## Ta4V4GaGe3 (P2/m)
BEEF-vdW results
remark: doubtful: it includes the strain energy of another functional's geometry
mixing enthalpy with respect to Imma TaVGa and Imma TaVGe: -9.314 meV per atom